DFT results

DFT (PBE) run on MgCdTe2 (space group R3m) finished: theoretical band gap = 1.26 eV
HSE06@PBE run on BiSbSeTe2 (space group R3m), sheet, 2 layers finished: theoretical band gap = 0.76 eV
HSE03 run on RbCd₂Hg₂As₃ (space group P4̄m2, No. 115) finished: theoretical band gap = 0.00 eV
HSE03 run on ordered PbS₀.₄Se₀.₄Te₀.₂(112̄0) slab (space group R3̄m, No. 166), 8.6 Å thin film finished: theoretical band gap = 1.48 eV
revPBE run on MnP-type NiGe(010) slab, 5.2 Å thin film finished: theoretical band gap = 0.00 eV
HSE06@PBE run on In₃GaAl₂P₂As₄ (space group P1, No. 1) finished: theoretical band gap = 1.46 eV
HSE06@PBE run on K₂NaAu₃Sb₂ (space group R3̄m, No. 166) finished: theoretical band gap = 1.30 eV
DFT (PBEsol) run on EuIn₂Bi₂(101̄0) slab (space group P3̄m1, No. 164), 9.2 Å thin film finished: theoretical band gap = 0.00 eV
DFT (PBEsol) run on Mg2Zn4SSe5 (space group P3m1) finished: theoretical band gap = 1.36 eV
HSE06@PBE run on Cs3Bi2AsF18 (space group P-3) finished: theoretical band gap = 5.20 eV
rVV10 run on Pt₂O₂SeS (space group Pm, No. 6) finished: theoretical band gap = 0.32 eV
DFT (PBEsol) run on B2 FeRh (space group Pm-3m), (110) surface, 12.8 Å film finished: theoretical band gap = 0.00 eV